Calculated properties

When KIn3As2Se2 in I-4m2 is calculated with r²SCAN+rVV10, the formation enthalpy is -0.7 eV atom⁻¹.

When Cl3 Cu2 I2 Li2 Na1 Si4 Sr8 in R3̄m is calculated with DFT-HSE06, the calculated bandgap energy is 0.6 eV.

When Hf6Pd16Si7 in Fm-3m is calculated with DFT (LDA), the formation enthalpy is -0.9 eV atom⁻¹.

When LaF₃ (lanthanum fluoride) in Pnma is calculated with DFT-r2SCAN, the αV/3 at 300 K (r2SCAN, full QHA) is 9.5 ×10⁻⁶ K⁻¹ and the degree of cancellation of the positive thermal expansivity contribution by negative-γ phonon modes at T = 300 K (r2SCAN meta-GGA) is 14 %. Experiment gives LaF3 (hexagonal, P-3c1) a linear thermal expansion coefficient of 17 10⁻⁶/K.